Al6Zn3MoW2 in #11 by r2SCAN+rVV10 -> net magnetic moment 0.00 μB per atom
ordered Hg0.25Zn0.75 in #194 by r2SCAN -> net magnetic moment 0.00 μB per atom
CsSc3O5 in P21/m by r2SCAN -> net magnetic moment 0.00 μB per atom
CdMn3Si2O8 in Pmn21 by r2SCAN+U -> net magnetic moment 0.00 μB per atom
WScC2 in #227 by r2SCAN -> net magnetic moment 0.00 μB per atom
NdY3S6 in P21/m by r2SCAN+rVV10 (remark: 4f moments left out) -> net magnetic moment 0.00 μB per atom
YBi15O24 in Pm by r2SCAN -> net magnetic moment 0.00 μB per atom
Fe4GaB4 in Immm by r2SCAN -> net magnetic moment 0.78 μB per atom